Relaxed structures from a DFT study of Ge on Sb's site at the Ga core of the 30° Shockley partial in GaSb (F-43m)

They can include metastable forms and reference structures, such as a clean host or a free molecule. Learned potentials proposed many of the starting structures, and made any amorphous part.

The defect in the dipole's cell (Ga288GeSb287), relaxed in r2SCAN:
576
Lattice="23.1983 -21.2788 1.0439 21.9976 21.2788 -0.9209 0 0 17.3492" pbc="T T T"
Sb 13.512 10.192 -0.395
Ga 16.038 11.061 -0.253
Ga 31.076 11.064 -0.314
Sb 18.605 6.64 -0.199
Sb 26.132 6.621 -0.166
Ga 21.116 7.512 -0.165
Ga 28.628 7.499 -0.223
Sb 21.084 10.168 -0.181
Sb 28.593 10.153 -0.229
Ga 23.591 11.046 -0.175
Sb 16.063 13.725 -0.228
Ga 18.585 14.598 -0.15
Ga 26.09 14.587 -0.169
Sb 23.712 3.083 -0.078
Ga 18.674 3.985 -0.125
Ga 26.208 3.966 -0.106
Sb 23.59 13.704 -0.139
Sb 26.117 17.245 -0.089
Sb 18.642 17.257 -0.07
Ga 21.165 18.152 -0.037
Ga 23.836 0.429 0.053
Ga 16.463 0.452 0.06
Sb 14.019 -0.48 0.15
Ga 14.038 -3.143 0.305
Ga 29.084 -3.103 0.256
Sb 34.222 -3.874 0.409
Ga 11.61 -6.827 0.501
Ga 34.224 -6.555 0.525
Sb 11.627 -4.213 0.508
Sb 9.078 -7.582 0.638
Ga 6.605 -3.129 0.769
Ga 36.765 -3.058 0.912
Sb 6.648 -0.451 0.931
Ga 4.211 0.483 1.044
Sb 44.59 -0.459 1.178
Ga 42.111 0.443 1.242
Sb 4.565 3.124 1.303
Sb 36.935 -0.407 1.409
Ga 7.121 3.994 1.372
Sb 7.18 6.655 1.477
Ga 37.316 4.049 1.62
Sb 37.355 6.689 1.66
Ga 9.717 7.508 1.691
Sb 12.36 3.049 1.83
Sb 34.833 3.21 1.827
Ga 32.363 7.561 1.799
Sb 32.342 10.201 1.826
Ga 12.258 11.103 1.752
Ga 14.866 3.981 1.948
Sb 14.809 6.641 1.86
Sb 29.89 6.628 1.935
Sb 17.308 10.18 1.93
Ga 27.341 11.035 1.948
Sb 10.366 -0.672 2.004
Ga 29.956 3.969 2.002
Sb 22.375 6.625 2.013
Ga 17.328 7.52 1.954
Ga 24.877 7.502 2.004
Sb 24.842 10.157 1.99
Ga 19.824 11.055 1.985
Sb 19.837 13.714 2.022
Sb 27.33 13.688 1.981
Ga 22.346 14.596 2.041
Sb 32.522 -0.446 2.13
Sb 19.944 3.092 2.067
Sb 27.469 3.083 2.066
Ga 22.448 3.97 2.079
Sb 22.394 17.255 2.127
Ga 24.901 18.152 2.106
Sb 25.138 -0.456 2.213
Ga 20.101 0.442 2.244
Ga 27.634 0.428 2.167
Ga 22.761 -17.266 2.346
Sb 17.612 -0.448 2.29
Ga 12.735 0.441 2.262
Sb 20.259 -18.169 2.381
Sb 22.834 -14.61 2.431
Ga 25.344 -13.723 2.44
Ga 22.835 -6.641 2.441
Sb 22.777 -3.986 2.372
Ga 17.757 -3.102 2.397
Ga 25.283 -3.109 2.375
Ga 17.848 -13.711 2.495
Sb 17.855 -11.06 2.522
Sb 25.372 -11.064 2.473
Ga 20.353 -10.176 2.474
Ga 27.888 -10.183 2.519
Sb 20.332 -7.522 2.457
Sb 27.883 -7.525 2.493
Ga 15.315 -6.661 2.537
Sb 15.275 -4.006 2.483
Sb 30.361 -3.98 2.478
Ga 32.877 -3.065 2.522
Ga 30.402 -6.639 2.571
Ga 10.336 -3.262 2.614
Sb 32.942 -11.092 2.683
Ga 12.85 -10.223 2.662
Sb 12.835 -7.579 2.693
Sb 35.476 -7.499 2.736
Ga 34.812 0.695 2.663
Ga 7.824 -6.714 2.824
Sb 7.839 -4.07 2.884
Ga 38.008 -6.655 2.979
Ga 8.109 0.456 2.992
Sb 38.061 -3.992 3.064
Ga 40.606 -3.132 3.16
Sb 3.047 -0.458 3.216
Ga 0.572 0.455 3.283
Sb 40.887 -0.475 3.4
Ga 38.416 0.387 3.506
Sb 8.431 3.072 3.527
Sb 38.538 3.08 3.735
Ga 36.113 7.555 3.849
Ga 10.998 3.89 3.922
Sb 10.994 6.58 3.893
Ga 33.63 4.163 3.987
Sb 33.592 6.772 3.98
Ga 13.515 7.506 4.005
Sb 13.515 10.183 3.951
Ga 31.094 11.053 4.02
Sb 18.597 6.632 4.14
Ga 28.639 7.51 4.111
Sb 28.599 10.164 4.106
Ga 16.038 11.062 4.088
Sb 16.057 13.728 4.121
Sb 16.151 3.094 4.161
Sb 31.213 3.083 4.159
Ga 18.667 3.975 4.215
Ga 26.211 3.965 4.231
Sb 26.143 6.622 4.169
Ga 21.109 7.51 4.174
Sb 21.084 10.168 4.156
Ga 23.592 11.049 4.162
Sb 23.601 13.708 4.197
Ga 18.58 14.596 4.195
Ga 26.105 14.594 4.167
Sb 26.152 17.255 4.244
Ga 31.287 0.399 4.314
Sb 23.718 3.085 4.257
Sb 18.636 17.255 4.292
Ga 21.153 18.15 4.312
Sb 28.813 -0.46 4.395
Sb 21.399 -0.45 4.398
Ga 16.294 0.448 4.428
Ga 23.888 0.433 4.376
Sb 23.996 -18.16 4.51
Ga 26.518 -17.258 4.524
Ga 21.518 -3.103 4.532
Sb 13.792 -0.474 4.544
Ga 19.018 -17.275 4.569
Sb 19.084 -14.616 4.646
Sb 26.596 -14.602 4.614
Ga 21.583 -13.724 4.608
Sb 21.602 -11.065 4.64
Ga 24.109 -10.182 4.638
Sb 24.094 -7.525 4.62
Ga 26.607 -6.65 4.648
Ga 19.079 -6.644 4.628
Sb 19.023 -3.99 4.563
Sb 26.552 -3.995 4.57
Ga 14.01 -3.124 4.646
Ga 29.064 -3.106 4.614
Ga 29.12 -13.72 4.68
Sb 29.159 -11.056 4.703
Ga 16.606 -10.183 4.702
Sb 16.585 -7.533 4.691
Sb 14.121 -11.089 4.797
Ga 31.686 -10.174 4.826
Sb 31.701 -7.498 4.771
Ga 11.547 -6.652 4.847
Sb 34.245 -3.881 4.778
Ga 34.224 -6.566 4.87
Sb 11.523 -3.981 4.86
Sb 9.071 -7.576 4.976
Ga 6.664 -3.142 5.1
Ga 36.815 -3.088 5.242
Sb 6.914 -0.475 5.209
Ga 34.897 0.691 5.178
Ga 4.413 0.455 5.335
Sb 44.507 -0.459 5.552
Ga 42.026 0.446 5.636
Sb 4.593 3.113 5.63
Sb 37.184 -0.468 5.695
Ga 7.135 3.986 5.691
Sb 7.191 6.649 5.803
Ga 37.344 4.054 5.919
Sb 37.366 6.693 5.995
Ga 9.723 7.507 6.022
Sb 34.875 3.192 6.078
Ga 12.256 11.105 6.092
Sb 12.321 3.03 6.188
Sb 14.796 6.624 6.207
Ga 32.356 7.571 6.183
Sb 32.34 10.208 6.184
Ga 14.847 3.958 6.295
Ga 29.948 3.973 6.31
Sb 22.377 6.625 6.348
Sb 29.884 6.631 6.277
Ga 17.319 7.509 6.293
Ga 24.879 7.501 6.336
Sb 17.305 10.17 6.267
Sb 24.841 10.156 6.326
Ga 19.823 11.047 6.322
Ga 27.339 11.031 6.286
Sb 27.324 13.682 6.324
Sb 32.751 -0.388 6.421
Sb 19.95 3.093 6.402
Sb 27.462 3.082 6.409
Ga 22.451 3.97 6.414
Sb 19.841 13.707 6.358
Ga 22.35 14.594 6.373
Ga 24.912 18.157 6.432
Ga 20.127 0.443 6.539
Sb 22.405 17.253 6.459
Sb 17.646 -0.452 6.559
Sb 25.105 -0.459 6.581
Ga 27.587 0.427 6.559
Sb 20.245 -18.167 6.726
Ga 22.752 -17.264 6.69
Sb 22.776 -3.987 6.717
Ga 17.759 -3.106 6.72
Ga 25.283 -3.111 6.724
Sb 22.828 -14.607 6.771
Ga 17.856 -13.707 6.829
Ga 25.338 -13.714 6.781
Sb 25.373 -11.056 6.811
Ga 20.355 -10.175 6.815
Sb 20.33 -7.521 6.801
Sb 27.894 -7.513 6.832
Ga 22.833 -6.642 6.784
Sb 15.277 -4.011 6.802
Sb 30.386 -3.957 6.818
Ga 12.569 0.425 6.763
Sb 17.857 -11.057 6.863
Ga 27.891 -10.174 6.861
Ga 15.321 -6.665 6.862
Ga 30.417 -6.623 6.917
Ga 32.907 -3.025 6.882
Sb 32.943 -11.094 7.023
Ga 12.851 -10.226 6.964
Sb 12.839 -7.585 6.958
Sb 35.469 -7.496 7.086
Ga 10.305 -3.257 7.138
Ga 7.818 -6.725 7.168
Ga 38 -6.651 7.332
Sb 7.815 -4.084 7.257
Sb 38.04 -3.987 7.439
Ga 40.58 -3.12 7.514
Sb 3.104 -0.451 7.478
Ga 7.937 0.483 7.497
Ga 0.626 0.457 7.563
Sb 10.289 -0.665 7.751
Sb 40.763 -0.455 7.798
Sb 8.392 3.095 7.884
Ga 38.271 0.473 7.955
Sb 38.509 3.135 8.089
Sb 10.983 6.588 8.236
Ga 36.111 7.56 8.184
Ga 10.976 3.902 8.272
Ga 33.645 4.003 8.301
Sb 33.626 6.662 8.306
Ga 13.507 7.513 8.345
Sb 13.511 10.191 8.293
Sb 28.592 10.154 8.445
Ga 16.039 11.057 8.424
Ga 31.075 11.064 8.36
Sb 16.17 3.09 8.497
Sb 31.183 3.102 8.489
Ga 18.674 3.985 8.549
Sb 18.604 6.639 8.477
Sb 26.131 6.621 8.509
Ga 21.116 7.512 8.51
Ga 28.627 7.5 8.451
Sb 21.085 10.168 8.495
Ga 23.591 11.046 8.5
Sb 16.064 13.72 8.456
Sb 23.59 13.704 8.537
Ga 18.585 14.596 8.527
Ga 26.09 14.587 8.506
Ga 31.431 0.453 8.586
Sb 23.712 3.083 8.597
Ga 26.207 3.966 8.571
Sb 26.117 17.245 8.586
Sb 18.644 17.256 8.623
Ga 21.166 18.152 8.645
Sb 21.343 -0.45 8.748
Sb 28.927 -0.453 8.696
Ga 23.835 0.429 8.73
Ga 16.463 0.452 8.734
Sb 24.008 -18.16 8.839
Ga 26.528 -17.26 8.849
Sb 14.019 -0.48 8.825
Ga 19.014 -17.271 8.916
Sb 26.601 -14.604 8.942
Ga 21.581 -13.723 8.949
Sb 19.006 -3.987 8.902
Sb 26.576 -3.983 8.911
Ga 21.502 -3.103 8.87
Sb 19.08 -14.612 8.988
Ga 29.127 -13.729 9.01
Sb 21.606 -11.064 8.979
Sb 29.161 -11.063 9.039
Ga 16.595 -10.187 9.04
Ga 24.113 -10.178 8.978
Sb 16.568 -7.533 9.032
Sb 24.102 -7.521 8.957
Ga 19.064 -6.643 8.967
Ga 26.615 -6.64 8.986
Ga 14.037 -3.143 8.979
Ga 29.099 -3.104 8.968
Sb 14.097 -11.068 9.134
Sb 31.698 -7.495 9.119
Ga 31.684 -10.17 9.164
Ga 11.61 -6.827 9.175
Ga 34.222 -6.556 9.223
Sb 11.627 -4.213 9.182
Sb 34.211 -3.873 9.158
Sb 9.078 -7.582 9.313
Ga 6.605 -3.129 9.444
Ga 36.764 -3.058 9.609
Sb 6.648 -0.45 9.607
Ga 4.212 0.483 9.72
Sb 44.592 -0.459 9.856
Ga 42.113 0.442 9.925
Sb 4.565 3.124 9.978
Ga 7.121 3.995 10.047
Sb 36.931 -0.406 10.089
Sb 7.18 6.656 10.153
Ga 37.316 4.047 10.301
Sb 37.356 6.688 10.337
Ga 9.716 7.511 10.367
Ga 12.251 11.124 10.433
Sb 12.36 3.049 10.505
Sb 34.833 3.208 10.501
Sb 14.809 6.641 10.537
Ga 32.363 7.561 10.473
Sb 32.342 10.202 10.5
Ga 14.866 3.981 10.624
Sb 29.889 6.631 10.61
Ga 17.328 7.521 10.63
Sb 17.307 10.18 10.608
Ga 27.341 11.035 10.622
Sb 10.366 -0.672 10.678
Sb 19.944 3.093 10.742
Sb 27.469 3.082 10.741
Ga 29.955 3.974 10.679
Sb 22.374 6.625 10.688
Ga 24.877 7.502 10.678
Sb 24.842 10.157 10.665
Ga 19.823 11.055 10.66
Sb 19.835 13.714 10.7
Sb 27.33 13.688 10.655
Ga 22.345 14.596 10.716
Sb 32.54 -0.499 10.824
Ga 27.635 0.426 10.848
Ga 22.447 3.97 10.753
Sb 22.396 17.254 10.806
Ga 24.903 18.152 10.782
Sb 25.139 -0.456 10.888
Ga 12.735 0.441 10.937
Ga 20.1 0.443 10.918
Ga 22.761 -17.266 11.022
Sb 22.776 -3.986 11.046
Sb 17.611 -0.448 10.964
Sb 20.259 -18.17 11.059
Sb 22.834 -14.61 11.106
Ga 25.345 -13.721 11.116
Sb 25.373 -11.063 11.148
Ga 20.353 -10.177 11.149
Sb 20.332 -7.522 11.132
Ga 22.835 -6.641 11.116
Ga 17.756 -3.102 11.071
Ga 25.282 -3.11 11.052
Ga 17.848 -13.711 11.171
Sb 17.855 -11.06 11.197
Ga 27.889 -10.179 11.196
Sb 27.887 -7.521 11.17
Ga 15.315 -6.661 11.211
Sb 15.274 -4.006 11.157
Sb 30.417 -3.966 11.17
Ga 12.85 -10.222 11.336
Ga 30.402 -6.624 11.267
Ga 10.336 -3.262 11.288
Ga 34.802 0.696 11.348
Sb 32.942 -11.089 11.362
Sb 12.835 -7.579 11.368
Sb 35.457 -7.478 11.443
Ga 32.985 -3.114 11.393
Ga 7.824 -6.714 11.499
Ga 37.993 -6.646 11.65
Sb 7.84 -4.07 11.558
Ga 8.11 0.457 11.666
Sb 38.028 -3.989 11.774
Ga 40.577 -3.134 11.843
Sb 3.047 -0.458 11.892
Ga 0.573 0.455 11.96
Sb 40.879 -0.479 12.077
Ga 38.404 0.374 12.198
Sb 8.431 3.073 12.202
Sb 38.534 3.072 12.415
Ga 36.112 7.556 12.523
Ga 10.998 3.892 12.597
Sb 10.994 6.581 12.568
Sb 13.513 10.189 12.625
Ga 33.628 4.163 12.661
Sb 33.591 6.773 12.654
Ga 13.514 7.511 12.679
Ga 31.094 11.053 12.695
Sb 16.151 3.093 12.836
Sb 31.212 3.08 12.83
Sb 18.597 6.633 12.815
Sb 26.143 6.622 12.843
Ga 21.11 7.51 12.849
Ga 28.638 7.513 12.785
Sb 21.084 10.167 12.831
Sb 28.599 10.166 12.781
Ga 23.592 11.048 12.837
Ga 16.034 11.071 12.763
Sb 16.046 13.736 12.795
Ga 26.105 14.594 12.842
Sb 23.717 3.086 12.932
Ga 18.667 3.976 12.89
Ga 26.211 3.966 12.905
Sb 23.601 13.708 12.872
Ga 18.57 14.597 12.87
Sb 26.154 17.255 12.919
Ga 23.886 0.433 13.049
Ga 31.295 0.395 12.979
Sb 18.628 17.256 12.966
Ga 21.146 18.15 12.986
Sb 28.819 -0.467 13.067
Sb 21.398 -0.45 13.072
Ga 16.294 0.448 13.103
Sb 23.997 -18.16 13.185
Ga 19.013 -17.278 13.245
Ga 26.519 -17.256 13.198
Sb 19.022 -3.99 13.237
Sb 26.554 -3.994 13.242
Ga 21.515 -3.103 13.205
Sb 13.792 -0.474 13.219
Sb 19.083 -14.618 13.321
Sb 26.598 -14.599 13.288
Ga 21.582 -13.725 13.283
Sb 21.601 -11.067 13.315
Ga 24.108 -10.182 13.313
Sb 24.092 -7.526 13.294
Ga 19.079 -6.644 13.302
Ga 26.605 -6.65 13.322
Ga 14.01 -3.124 13.32
Ga 29.07 -3.117 13.282
Ga 29.122 -13.713 13.354
Sb 29.166 -11.049 13.377
Ga 16.606 -10.182 13.377
Sb 16.585 -7.532 13.365
Sb 31.735 -7.473 13.443
Sb 14.12 -11.088 13.471
Ga 31.69 -10.147 13.5
Ga 11.547 -6.652 13.522
Ga 34.223 -6.379 13.535
Sb 11.523 -3.981 13.535
Ge 34.235 -3.887 13.476
Sb 9.072 -7.576 13.65
Ga 6.666 -3.142 13.775
Ga 36.609 -3.139 13.897
Sb 6.915 -0.475 13.883
Ga 34.897 0.693 13.862
Ga 4.414 0.456 14.01
Sb 44.504 -0.459 14.226
Ga 42.022 0.443 14.31
Sb 4.594 3.114 14.304
Sb 37.16 -0.514 14.365
Ga 7.136 3.988 14.365
Sb 7.192 6.652 14.476
Ga 37.341 4.058 14.593
Sb 37.365 6.696 14.67
Ga 9.724 7.513 14.695
Sb 34.874 3.194 14.752
Ga 12.253 11.131 14.759
Sb 12.321 3.03 14.862
Sb 14.797 6.624 14.879
Sb 29.883 6.633 14.949
Ga 32.356 7.57 14.857
Sb 17.304 10.173 14.939
Sb 32.34 10.208 14.859
Ga 14.847 3.958 14.969
Ga 29.947 3.976 14.977
Sb 22.377 6.625 15.022
Ga 17.319 7.511 14.967
Ga 24.88 7.501 15.011
Sb 24.841 10.156 15.001
Ga 19.822 11.048 14.996
Ga 27.34 11.031 14.962
Sb 19.839 13.708 15.029
Sb 27.325 13.682 14.999
Ga 22.349 14.594 15.047
Sb 32.751 -0.416 15.073
Sb 19.95 3.093 15.077
Sb 27.462 3.083 15.081
Ga 22.451 3.97 15.089
Sb 22.405 17.254 15.13
Ga 24.912 18.157 15.105
Sb 17.645 -0.453 15.234
Ga 20.127 0.443 15.214
Ga 27.586 0.426 15.223
Sb 25.103 -0.459 15.253
Sb 20.244 -18.169 15.401
Ga 22.75 -17.265 15.364
Sb 22.828 -14.608 15.446
Sb 22.773 -3.988 15.389
Ga 17.759 -3.106 15.395
Ga 25.278 -3.112 15.39
Ga 32.967 -3.081 15.398
Ga 12.569 0.425 15.438
Ga 17.855 -13.706 15.503
Ga 25.338 -13.714 15.455
Sb 17.857 -11.056 15.538
Sb 25.373 -11.057 15.485
Ga 20.354 -10.175 15.49
Ga 27.89 -10.172 15.532
Sb 20.329 -7.521 15.476
Sb 27.895 -7.513 15.503
Ga 15.322 -6.665 15.536
Ga 22.832 -6.642 15.458
Sb 15.277 -4.01 15.477
Sb 30.407 -3.949 15.479
Ga 12.85 -10.225 15.638
Sb 12.839 -7.584 15.633
Ga 30.415 -6.612 15.569
Sb 32.946 -11.087 15.691
Sb 35.457 -7.472 15.722
Ga 7.818 -6.725 15.843
Ga 10.306 -3.257 15.813
Sb 7.816 -4.084 15.932
Ga 37.983 -6.634 16.006
Sb 38.005 -3.97 16.065
Ga 40.552 -3.119 16.176
Sb 3.104 -0.451 16.152
Ga 0.626 0.456 16.236
Ga 7.937 0.483 16.172
Sb 10.29 -0.665 16.426
Sb 40.752 -0.454 16.469
Ga 38.253 0.468 16.601
Sb 8.393 3.095 16.558
Sb 38.505 3.13 16.759
Ga 10.976 3.903 16.946
Sb 10.984 6.589 16.908
Ga 36.11 7.562 16.858
Ga 33.644 4.004 16.972
Sb 33.626 6.662 16.981
Ga 13.508 7.514 17.015
Ga 31.424 0.456 17.213
Sb 16.17 3.09 17.172
Sb 31.182 3.105 17.155
Sb 21.343 -0.45 17.423
Sb 28.922 -0.451 17.363
Sb 24.008 -18.16 17.512
Ga 26.529 -17.26 17.523
Ga 21.502 -3.103 17.544
Ga 19.009 -17.273 17.588
Sb 26.602 -14.604 17.616
Ga 21.579 -13.724 17.623
Sb 24.101 -7.522 17.631
Ga 19.064 -6.642 17.642
Sb 19.006 -3.987 17.577
Sb 26.566 -3.985 17.577
Sb 19.078 -14.613 17.661
Ga 29.128 -13.728 17.684
Sb 21.605 -11.065 17.653
Sb 29.162 -11.062 17.711
Ga 16.595 -10.186 17.715
Ga 24.112 -10.179 17.651
Sb 16.568 -7.533 17.707
Ga 26.614 -6.642 17.654
Sb 14.097 -11.067 17.809
Ga 31.685 -10.169 17.833
Sb 31.7 -7.494 17.775
